4H-silicon carbide, H in an interstitial position, 4H polytype, charge 0, spin 1/2, about C3v symmetry, nucleus: C with 4 Si at 1.88 to 1.89 Å, 3.83 Å from the atom with the most spin, mean of 3 alike by PBEsol on HSE06 geometries (remark: this charge is never the stable one) -> ¹³C Fermi contact term a 17.6 MHz, b(¹³C) (where A∥ = a + 2b) 1.83 MHz, local spin population from Voronoi analysis 0.019 electrons